Simulation summary

compound  space group  case  functional  remark  result
Sc2GaY2N5  I4/mmm  uniaxial [100] strain of +1%, laterally clamped  PBEsol  -  average nearest-neighbor distance 2.159 Å; d_min(Ga–first shell) 2.030 Å; longest Ga bond length in the first coordination shell 2.030 Å
MnPtNi6  Fm-3m  +2.4% biaxial strain in the (111) plane, other dimensions held  PBEsol  -  average nearest-neighbor distance 2.540 Å; d_min(Pt–first shell) 2.540 Å; longest Pt bond length in the first coordination shell 2.580 Å
PtNiSi2  Pmn21  +2% uniaxial strain along [100], other dimensions held  PBEsol  -  average nearest-neighbor distance 2.359 Å; d_min(Ni–first shell) 2.367 Å; longest Ni bond length in the first coordination shell 2.822 Å
CrSbS3  -  sheet, -2.4% biaxial strain in its plane  PBEsol  -  average nearest-neighbor distance 2.385 Å; thickness between the outermost atoms 6.418 Å; d_min(S–first shell) 2.209 Å; longest S bond length in the first coordination shell 2.611 Å
InTe  -  nanosheet  PBEsol  -  average nearest-neighbor distance 2.795 Å; thickness between the outermost atoms 5.544 Å; lattice parameter a 4.268 Å; average nearest-neighbor distance at the 3-coordinate Te site 2.830 Å
CdSeO3  Pnma  ε_biax = +2.4% in the (010) plane, all other strains zero  PBEsol  -  average nearest-neighbor distance 1.847 Å; d_min(Se–first shell) 1.733 Å; longest Se bond length in the first coordination shell 1.742 Å
NaNbCl6  -  sheet, -1.5% biaxial strain in its plane  PBEsol  -  average nearest-neighbor distance 2.404 Å
HfSTe  -  nanosheet, cell parameters taken from ReSTe  PBE  -  average nearest-neighbor distance 2.626 Å; thickness between the outermost atoms 3.866 Å; average nearest-neighbor distance at the 3-coordinate Hf site 2.460 Å
In5Sn  C2/m  ε_biax = +1.5% in the (010) plane, all other strains zero  PBEsol  -  average nearest-neighbor distance 3.298 Å; d_min(In–first shell) 3.295 Å; longest In bond length in the first coordination shell 3.490 Å
δ2-MoN  -  strained +6.75% in shear between [1-100] and [11-20]  PBEsol  -  average nearest-neighbor distance 2.148 Å; d_min(N–first shell) 2.148 Å; longest N bond length in the first coordination shell 2.166 Å
TaP  I4_1md  uniaxial [100] strain of -4.5%, laterally clamped  PBEsol  -  average nearest-neighbor distance 2.474 Å; d_min(Ta–first shell) 2.470 Å; longest Ta bond length in the first coordination shell 2.490 Å
Li2RhGaO4  P-3m1  on the lattice of Li2RhScO4  PBEsol  -  average nearest-neighbor distance 1.859 Å; average nearest-neighbor distance at the 6-coordinate Ga site 2.076 Å
orthorhombic CrB  -  uniaxial [010] strain of +2%, laterally clamped  r²SCAN  -  average nearest-neighbor distance 1.964 Å; d_min(B–first shell) 1.777 Å; longest B bond length in the first coordination shell 1.777 Å
Al3As2Sb  P3m1  ε_biax = -4.5% in the (11-20) plane, all other strains zero  PBE  -  average nearest-neighbor distance 2.434 Å; d_min(Al–first shell) 2.402 Å; longest Al bond length in the first coordination shell 2.586 Å
FeCoB2  I-4m2  uniaxial [100] strain of +2%, laterally clamped  PBEsol  -  average nearest-neighbor distance 1.948 Å; d_min(B–first shell) 1.795 Å; longest B bond length in the first coordination shell 1.813 Å
Au2CuSn3  C2/m  ε_biax = -3.6% in the (100) plane, all other strains zero  r²SCAN  -  average nearest-neighbor distance 2.639 Å; d_min(Au–first shell) 2.588 Å; longest Au bond length in the first coordination shell 2.846 Å
Al3NSb2  P3m1  cell parameters taken from Al3NAs2  r²SCAN  -  average nearest-neighbor distance 2.172 Å; average nearest-neighbor distance at the 4-coordinate Sb site 2.446 Å
BiSbSe3  -  nanosheet  r²SCAN  -  average nearest-neighbor distance 2.783 Å; thickness between the outermost atoms 6.983 Å; lattice parameter a 4.089 Å; length of lattice vector b 7.156 Å; d_avg (Se site to first-shell neighbours) 2.949 Å
hexagonal diamond Si  P6_3/mmc  uniaxial [1-100] strain of +2.4%, laterally clamped  PBEsol  -  average nearest-neighbor distance 2.365 Å; d_min(Si–first shell) 2.365 Å; longest Si bond length in the first coordination shell 2.381 Å
Ti4C3  R-3m  ε_biax = +3% in the (10-10) plane, all other strains zero  PBEsol  -  average nearest-neighbor distance 2.097 Å; d_min(C–first shell) 2.063 Å; longest C bond length in the first coordination shell 2.274 Å
In6PAs5  Pm  +4.5% shear strain between [001] and [100]  r²SCAN  -  average nearest-neighbor distance 2.614 Å; d_min(As–first shell) 2.630 Å; longest As bond length in the first coordination shell 2.670 Å
Pd6GeBi  R-3m  ε_biax = +3% in the (0001) plane, all other strains zero  r²SCAN  -  average nearest-neighbor distance 2.641 Å; d_min(Bi–first shell) 2.944 Å; longest Bi bond length in the first coordination shell 3.175 Å
Ba2SrTi3O9  Pmm2  uniaxial [010] strain of +2%, laterally clamped  PBE  -  average nearest-neighbor distance 2.082 Å; d_min(Ba–first shell) 2.798 Å; longest Ba bond length in the first coordination shell 3.018 Å
Hf3WO8  P-4m2  -  PBEsol  doubtful  average nearest-neighbor distance 2.091 Å; average nearest-neighbor distance at the 4-coordinate W site 2.058 Å
BaPbAsBr  Pmm2  on the lattice of BaPbAsI  PBE  -  average nearest-neighbor distance 2.981 Å; average nearest-neighbor distance at the 4-coordinate Br site 3.491 Å
CaCu5-type LaNi5  P6/mmm  ε_biax = +3% in the (11-20) plane, all other strains zero  PBEsol  -  average nearest-neighbor distance 2.537 Å; d_min(Ni–first shell) 2.457 Å; longest Ni bond length in the first coordination shell 2.513 Å
Sc2Ti2O7  Fd-3m  cell parameters taken from Yb2Ti2O7  r²SCAN  -  average nearest-neighbor distance 2.015 Å; average nearest-neighbor distance at the 8-coordinate Sc site 2.350 Å
Ga2B2N3Sb  Amm2  on the lattice of Al2B2N3Sb  PBE  -  average nearest-neighbor distance 1.678 Å; average nearest-neighbor distance at the 2-coordinate Ga site 1.877 Å
BiSb3Se2Te4  -  nanosheet, both in-plane lattice constants changed by +0.5%  PBE  -  average nearest-neighbor distance 3.005 Å; thickness between the outermost atoms 7.134 Å; d_min(Se–first shell) 3.025 Å; longest Se bond length in the first coordination shell 3.121 Å
orthorhombic WSnO4  -  ε_biax = +2.4% in the (010) plane, all other strains zero  r²SCAN  -  average nearest-neighbor distance 1.900 Å; d_min(Sn–first shell) 2.193 Å; longest Sn bond length in the first coordination shell 2.396 Å
ScTaO4  I4_1/a  strained +3.38% in shear between [110] and [001]  r²SCAN  -  average nearest-neighbor distance 1.940 Å; d_min(O–first shell) 1.895 Å; longest O bond length in the first coordination shell 1.901 Å
CuCo2P2I2  F-43m  cell parameters taken from CuRh2P2I2  PBE  -  average nearest-neighbor distance 2.374 Å; average nearest-neighbor distance at the 3-coordinate Co site 2.213 Å